DFT results

Sn on Zn's site near the interface of amorphous Al2O3 on ZnO(11-20) (d$_{int}$ = 2.3 Å (in ZnO, from interface #1)) was studied in TASK (remark: one site in one model; the same calculation in HSE06 missed its lab check), where its thermodynamic charge transition level ε(+2/0) referenced to the ZnO valence band maximum equals 1.82 eV.